crystal & space group & case & observed & functional & remark & result \\
\hline
NiAs-type VP(0001) slab & - & top layer half a plane of P, then V & - & DFT (r2SCAN) & - & directionally averaged tensile surface stress 1.0 N/m \\
α-HgS & - & antisite Hg on the S sublattice (HgS) & - & hybrid DFT (HSE06) & further charges may be stable & (+2/0) CTL above the VBM 1.17 eV; (+2/0) CTL below the CBM 1.14 eV; (0/-2) CTL above the VBM 2.15 eV; (0/-2) CTL below the CBM 0.15 eV \\
β-Sn(101) slab & I41/amd, no. 141 & top layer Sn, then Sn & Sn (β (white), I41/amd): work function 4.42 eV (photoelectric) & DFT (r2SCAN) & - & work function φ 4.19 eV \\
InxAl1−xSb (x = 0.489) & F-43m, no. 216 & substitutionally disordered alloy & - & r2SCAN+rVV10 & - & ⟨d_NN(In–Sb)⟩ 2.81 Å; ⟨d_NN(Al–Sb)⟩ 2.68 Å \\
ferroelectric orthorhombic HfO2 & - & F–vacancy defect pair (FO–VO) & - & hybrid DFT (HSE06) & - & pair binding energy (F_O⁺¹ + V_O⁺² -> (F_O–V_O)⁺³, isolated defects minus complex) -0.27 eV; pair binding energy (F_O⁺¹ + V_O⁺¹ -> (F_O–V_O)⁺², isolated defects minus complex) -0.16 eV; pair binding energy (F_O⁺¹ + V_O⁰ -> (F_O–V_O)⁺¹, isolated defects minus complex) -0.01 eV; pair binding energy (F_O⁺¹ + V_O⁻¹ -> (F_O–V_O)⁰, isolated defects minus complex) 0.24 eV; pair binding energy (F_O⁺¹ + V_O⁻² -> (F_O–V_O)⁻¹, isolated defects minus complex) 0.47 eV; pair binding energy (F_O⁻¹ + V_O⁻² -> (F_O–V_O)⁻³, isolated defects minus complex) 0.85 eV \\
SrMg2N2 & P-3m1, no. 164 & Sr monovacancy (VSr) & - & hybrid DFT (HSE06) & further charges may be stable & (-1/-2) CTL above the VBM 0.45 eV; (-1/-2) CTL below the CBM 2.46 eV \\
Sr5Al2Sb6 & Pnma, no. 62 & Sr monovacancy (VSr), site 8d at 0.17 0.02 0.46, in the growth that favours it most & - & r2SCAN+rVV10 with HSE06 band edges & further charges may be stable & formation energy with the Fermi level at midgap 0.83 eV \\
β-Ga2O3 & - & In–O defect pair (In_Ga–O_i) & - & DFT (r2SCAN) & - & (+1/0) CTL above the VBM 0.60 eV; (0/-2) CTL above the VBM 2.15 eV \\
Zn2GaPN4(001) slab & I-4, no. 82 & top layer half a plane of N, then ZnP, from the bulk band edges & - & DFT (r2SCAN) & - & electron affinity χ 4.71 eV \\
Ba2HgS3 & Pnma & (100) surface, ending in Ba over S & - & r2SCAN+rVV10 & - & occupied surface-state energy relative to the VBM 0.14 eV; directionally averaged tensile surface stress 0.1 N/m \\
MgCdSe2 & P-4m2, no. 115 & Cd monovacancy (VCd), in the growth that favours it most & - & r2SCAN+rVV10 with HSE06 band edges & - & formation energy at the VBM for charge state +3 1.69 eV; formation energy at the VBM for charge state +2 1.40 eV; formation energy at the VBM for charge state 0 2.79 eV; formation energy at the VBM for charge state -1 3.20 eV; formation energy at the VBM for charge state -2 4.72 eV \\
pyrochlore In2Si2O7(110) slab & - & top layer half a plane of InSi, then 2 O & - & DFT (r2SCAN) & - & surface formation energy 1.89 J m⁻² \\
UReC2 & Pnma, no. 62 & - & - & DFT (r2SCAN) & - & magnetization M 0.28 Bohr magnetons per atom \\
CsSbH2Cl8 & P-1 & Cl vacancy, site 2i at 0.45 0.22 0.11 & - & hybrid DFT (HSE06) & - & (+1/0) CTL above the VBM 2.24 eV; (+1/0) CTL below the CBM 1.15 eV; (0/-1) CTL above the VBM 2.54 eV; (0/-1) CTL below the CBM 0.85 eV \\
rock-salt YS & - & neutral Y monovacancy (VY), Y-rich & - & DFT (r2SCAN) & - & E_form 1.05 eV \\
VMoO5 & P4/n & - & - & r2SCAN+U+rVV10 & - & magnetization M 0.00 Bohr magnetons per atom \\